formula & space group & case & functional & result \\
\hline
Rb$_4$BeAsP & No. 160 & - & PET-OMAD-S (machine-learned potential) & elastic stiffness coefficient c$_{44}$ 4.14 GPa; Hill-averaged Poisson ratio 0.311; longitudinal acoustic velocity (polycrystalline average) 2.868 km s⁻¹; polycrystalline shear wave velocity 1.502 km s⁻¹; θ$_D$ from elastic constants 151.2 K \\
Sc5In2N7 & C2/m & C2/m order with 33% unlike pairs & HSEsol & calculated min. direct gap 1.905 eV \\